Calculated properties

Task: estimate the r²SCAN result for Mo4AgNa3O12 [Im-3].
Answer: density 5.47 g cm⁻³, decomposition energy (negative if stable) 52 meV/atom, cohesive energy E_c 5.15 eV atom⁻¹ and density of states at the Fermi energy 0.23 per eV per atom

Task: estimate the r²SCAN result for Al3CuRh [P3m1].
Answer: density 5.47 g cm⁻³, decomposition energy (negative if stable) 11 meV/atom, cohesive energy E_c 4.65 eV atom⁻¹ and density of states at the Fermi energy 0.21 per eV per atom

Task: estimate the r²SCAN result for Fe3CoSi4 [P31].
Answer: density 6.51 g cm⁻³, decomposition energy (negative if stable) 2 meV/atom, cohesive energy E_c 5.01 eV atom⁻¹ and density of states at the Fermi energy 0.16 per eV per atom

Task: estimate the r2SCAN+D4 result for AuAgSe [Fddd].
Answer: density 9.37 g cm⁻³ and density of states at the Fermi energy 0.014 per eV per atom

Q: What does r²SCAN give for GaInHf4C2 [Pmma]?
A: The density is 11.31 g cm⁻³, the decomposition energy (negative if stable) is 34 meV/atom, the cohesive energy E_c is 6.56 eV atom⁻¹ and the density of states at the Fermi energy is 0.25 per eV per atom.

Q: What does r²SCAN give for InBaO [Pmma]?
A: The density is 6.42 g cm⁻³, the decomposition energy (negative if stable) is 99 meV/atom, the cohesive energy E_c is 4.19 eV atom⁻¹ and the density of states at the Fermi energy is 0.15 per eV per atom.

Q: What does r²SCAN give for Ba6SrZrB6O18 [R-3]?
A: The density is 4.81 g cm⁻³, the decomposition energy (negative if stable) is -7 meV/atom and the cohesive energy E_c is 6.48 eV atom⁻¹.

Q: What does r²SCAN give for Fe6GeSi [P4/mmm]?
A: The density is 7.77 g cm⁻³, the decomposition energy (negative if stable) is 40 meV/atom, the cohesive energy E_c is 4.67 eV atom⁻¹ and the density of states at the Fermi energy is 0.72 per eV per atom.

Q: What does r²SCAN give for TiW3Re4 [Im-3m]?
A: The density is 18.30 g cm⁻³, the decomposition energy (negative if stable) is 21 meV/atom, the cohesive energy E_c is 7.53 eV atom⁻¹ and the density of states at the Fermi energy is 0.53 per eV per atom.

Q: What does r2SCAN+U give for VMnO4 [C2/m]?
A: The density is 3.95 g cm⁻³.

Q: What does r²SCAN give for VLi2HO2 [P-3m1]?
A: The density is 3.13 g cm⁻³, the decomposition energy (negative if stable) is 6 meV/atom and the cohesive energy E_c is 4.49 eV atom⁻¹.

Task: estimate the r²SCAN result for CuPN2 [R-3m].
Answer: density 5.69 g cm⁻³, decomposition energy (negative if stable) 163 meV/atom and cohesive energy E_c 4.33 eV atom⁻¹

Task: estimate the r2SCAN+rVV10 result for ErBa2Cl7 [P21/c].
Answer: density 4.20 g cm⁻³ and decomposition energy (negative if stable) -11 meV/atom

Task: estimate the r²SCAN result for Nb2MgCu4Te8 [C2].
Answer: density 5.49 g cm⁻³, decomposition energy (negative if stable) 65 meV/atom and cohesive energy E_c 3.62 eV atom⁻¹

Q: What does r2SCAN+rVV10 give for SnGeAs2 [R3m]?
A: The density is 5.36 g cm⁻³, the decomposition energy (negative if stable) is 62 meV/atom, the cohesive energy E_c is 3.43 eV atom⁻¹ and the density of states at the Fermi energy is 0.06 per eV per atom.

Task: estimate the r2SCAN+rVV10 result for Ag2Dy2Ba3O5Te2 [I4/mmm].
Answer: density 7.28 g cm⁻³ and decomposition energy (negative if stable) 27 meV/atom

Q: What does r2SCAN+U give for TaFe2O5 [P-1]?
A: The density is 6.82 g cm⁻³ and the decomposition energy (negative if stable) is 51 meV/atom.

Q: What does r²SCAN give for Rb3K3BaHfNb6O21 [R3]?
A: The density is 5.58 g cm⁻³, the decomposition energy (negative if stable) is 16 meV/atom and the cohesive energy E_c is 6.05 eV atom⁻¹.

Q: What does r2SCAN+rVV10 give for GaIn3S4 [Pm]?
A: The density is 4.92 g cm⁻³, the decomposition energy (negative if stable) is 29 meV/atom and the cohesive energy E_c is 3.60 eV atom⁻¹.

Q: What does r2SCAN+rVV10 give for HfSrSe3 [P63/mmc]?
A: The density is 6.17 g cm⁻³, the decomposition energy (negative if stable) is 176 meV/atom, the cohesive energy E_c is 5.05 eV atom⁻¹ and the density of states at the Fermi energy is 0.03 per eV per atom.

Task: estimate the r²SCAN result for antifluorite Be2Si.
Answer: density 2.08 g cm⁻³, decomposition energy (negative if stable) 251 meV/atom, cohesive energy E_c 3.84 eV atom⁻¹ and density of states at the Fermi energy 0.12 per eV per atom

Task: estimate the r²SCAN result for BiSnPtIr2Hf2ScTe [Imm2].
Answer: density 12.34 g cm⁻³ and cohesive energy E_c 5.87 eV atom⁻¹

Q: What does r²SCAN give for Sc2SCl2 [P-3m1]?
A: The density is 2.99 g cm⁻³, the decomposition energy (negative if stable) is -13 meV/atom, the cohesive energy E_c is 4.94 eV atom⁻¹ and the density of states at the Fermi energy is 0.41 per eV per atom.

Task: estimate the r²SCAN result for Na4RhH4 [I4/m].
Answer: density 2.72 g cm⁻³, decomposition energy (negative if stable) 49 meV/atom, cohesive energy E_c 2.38 eV atom⁻¹ and density of states at the Fermi energy 0.12 per eV per atom

Task: estimate the r²SCAN result for InGaSe2 [R3m].
Answer: density 5.06 g cm⁻³, decomposition energy (negative if stable) 30 meV/atom and cohesive energy E_c 3.23 eV atom⁻¹

Task: estimate the r²SCAN result for Nb3CuB3 [Cmcm].
Answer: density 7.80 g cm⁻³, decomposition energy (negative if stable) 101 meV/atom, cohesive energy E_c 6.59 eV atom⁻¹ and density of states at the Fermi energy 0.26 per eV per atom

Task: estimate the r2SCAN+U result for PtMnO4 [P2/c].
Answer: density 8.75 g cm⁻³ and decomposition energy (negative if stable) 28 meV/atom

Task: estimate the r²SCAN result for In2ZnGeN4 [I-42m].
Answer: density 6.57 g cm⁻³, decomposition energy (negative if stable) 47 meV/atom and cohesive energy E_c 3.83 eV atom⁻¹

Q: What does r²SCAN give for Na2ZnGa3F12 [P-1]?
A: The density is 3.96 g cm⁻³, the decomposition energy (negative if stable) is 123 meV/atom, the cohesive energy E_c is 3.99 eV atom⁻¹ and the density of states at the Fermi energy is 0.07 per eV per atom.

Task: estimate the GGA-PBEsol result for Pt5Si3 [Amm2].
Answer: density 14.07 g cm⁻³, decomposition energy (negative if stable) 88 meV/atom and density of states at the Fermi energy 0.23 per eV per atom

Task: estimate the GGA-PBEsol result for Ti3Ni20P6 [Fm-3m].
Answer: density 7.65 g cm⁻³ and density of states at the Fermi energy 0.72 per eV per atom

Q: What does r²SCAN give for Cu3AlTe4 [Pmn21]?
A: The density is 5.78 g cm⁻³, the decomposition energy (negative if stable) is 24 meV/atom, the cohesive energy E_c is 3.28 eV atom⁻¹ and the density of states at the Fermi energy is 0.61 per eV per atom.